ordered CaAs₀.₂₅P₂.₇₅ (space group P1) by PBEsol -> hole eff. mass (directional harmonic avg.) 0.514 m0, polycrystalline shear modulus in the Voigt-Reuss-Hill approximation 24.59 GPa, Young's modulus (Voigt–Reuss–Hill average) 59.56 GPa, Poisson's ratio (Voigt–Reuss–Hill average) 0.211, longitudinal acoustic velocity (polycrystalline average) 4.862 km s⁻¹
LuTaO₄ (lutetium orthotantalate) (space group I4₁/a) by PBEsol -> hole eff. mass (directional harmonic avg.) 1.870 m0, energy per atom referenced to the C2/c structure 13.82 meV/atom